{"compound": "Sn4Cu2ZrHf", "space_group": "#99", "system": "neutral Cu(i) center, 32-site supercell, all Δμ = 0 relative to the elemental phases", "method": "DFT (PBEsol)", "formation enthalpy [eV]": 1.00}